First-principles data

DFT-r2SCAN gives interstitial H near the interface of nitrided SiO2 on 4H-SiC(11-20) (6.8 Å into the 4H-SiC from interface 2, bonded to 1 C at charge +1, bonded to 4 Si at charge -1) (remark: one site in one model; a metastable level in HSE06; its depth differs with its charge; the same calculation in HSE06 missed its lab check) an Et − Ev (0/-1), 4H-SiC of 0.84 eV.